Computed values

low-density amorphous InGaZnO4 (4.75 g/cm³), O atom (bonded to 1 In, 2 Ga and 1 Zn; 3.30 Å from the defect) at interstitial H (charge -1; as a hydroxyl; nearest metals Ga at 2.4 Å, Zn at 2.5 Å, In at 2.5 Å, Zn at 3.0 Å and In at 3.0 Å) / HSE06 on r²SCAN geometries (remark: such values missed their lab check; a learned potential made the glass; it may ionize in a larger cell; metals trap two of the electrons, and in HSE06 such forms are almost never as stable as charge +1) / quadrupole coupling C_Q of ¹⁷O: -3.68 MHz